Calculated properties

* ReNb3Se8 [Cm, No. 8], sheet, 2 ML: r²SCAN density of states within about 0.2 eV of the Fermi level 0.219 states/eV per atom, spin polarisation near the Fermi level -61.54 %, largest spin moment on one atom 0.585 μB
* Heusler MnFe2Al [Fm-3m]: r²SCAN+rVV10 (remark: not the ground state) density of states within about 0.2 eV of the Fermi level 1.110 states/eV per atom, mean Fermi velocity 1.884 10⁵ m/s, spin polarisation near the Fermi level -41.84 %, largest spin moment on one atom 2.307 μB
* Zn6AgPd2 [P-62m, No. 189], (10-10) surface, 12.8 Å slab: r²SCAN density of states within about 0.2 eV of the Fermi level 0.304 states/eV per atom
* Zn5Co2La, (010) film, ≈7-Å-thick layer with the outermost Zn substituted by Ag, indices in the ordered crystal's lattice basis: HSE06 (remark: doubtful) density of states within about 0.2 eV of the Fermi level 0.424 states/eV per atom
* Rh2BaGeP [I4mm, No. 107], (100) surface, 4.0 Å slab: HSE12s+SOC (remark: doubtful) density of states within about 0.2 eV of the Fermi level 0.489 states/eV per atom
* TaSn3S4Se4 [Pm], sheet, 2 layers: HSE06+D3(BJ) (remark: doubtful) density of states within about 0.2 eV of the Fermi level 0.183 states/eV per atom
* MoZrPdSe6 [Cm, No. 8]: r²SCAN density of states within about 0.2 eV of the Fermi level 0.230 states/eV per atom
* SnNiCoZr [F-43m, No. 216], (110) surface, 11.0 Å slab: LDA density of states within about 0.2 eV of the Fermi level 0.783 states/eV per atom